MACE-MPA-0 (machine-learned potential) gives Ge₉Si (R3m) a volume of 23.0 Å³ per atom.
GFN1-xTB (tight binding) gives ReW₃S₂Se₆ (Pm) (+0.5% biaxial strain in the (001) plane) a calculated band gap of 0.00 eV.
SCAN gives gamma-copper monoiodide (F-43m) (at 8 GPa) a calculated smallest direct gap of 1.904 eV. In experiments on CuI (zincblende, F-43m) at ambient pressure, the band gap is 3.1 eV.
PBEsol gives CuAu-I-type PdMn (remark: not the ground state) a net moment of 2.22 μB per atom.
PBE gives BiIn₂ (P6/mmm) a lattice constant a of 5.614 Å, a lattice constant c of 3.282 Å, a density of 8.130 g/cm³ and a mean distance to the nearest neighbour of 3.255 Å. As measured, it has a = 5.5, c = 3.29 Å (C32, disordered).
PET-OMat-S (machine-learned potential) gives PdNi3Ge4 (Pm) (-2.4% biaxial strain in the (010) plane) a volume of 14.3 Å³ per atom.
vdW-DF-cx predicts that HfTi5C3N3 (Cm) (remark: doubtful: it includes the strain energy of another functional's geometry) has an energy of formation of -1.62 eV per atom.
LDA predicts that Al₂GaInN₄ (P-42m) (-0.8% uniaxial strain along [001]) has a hole mass (harmonic mean over directions) of 0.492 m_e.
PET-OMat-S (machine-learned potential) gives PdCrOSe (Pm) (+3% uniaxial strain along [100]) an energy relative to the unstrained cell of 3.721 meV/atom and a uniaxial stress, positive in tension of 2.256 GPa.
PBE+D3(BJ) gives Ag4ClI3 (P3m1) (-1% uniaxial strain along [11-20]) a mean transverse strain of 0.400 %.
MACE-MPA-0 (machine-learned potential) gives IrCo3Si4 (R3) a volume of 11.5 Å³ per atom.
PBE gives a sheet of Sn₃Se₄S₂ (-1% uniaxial strain in its plane, at right angles to a shortest lattice vector) an electron affinity of 5.25 eV.
LDA (VWN) gives MnGaSe2I (P2/m) (remark: not the ground state) a density of states within about 0.2 eV of the Fermi level of 0.375 states/eV per atom, a spin polarisation near the Fermi level of 2.53 % and a largest spin moment on one atom of 3.862 μB.
RPBE gives CSi₃ (R3m) a density of states within about 0.2 eV of the Fermi level of 0.174 states/eV per atom and a mean Fermi velocity of 6.460 10⁵ m/s.
PBEsol gives GeSi2O6 (C222) (+1.5% biaxial strain in the (001) plane) an energy relative to the unstrained cell of 2.182 meV/atom and a mean in-plane stress, positive in tension of 1.745 GPa.
PBE predicts that Ta₂ZrN₃ (C2/m) (at 10 GPa) has a density of states within about 0.4 eV of the Fermi level of 0.375 states/eV per atom.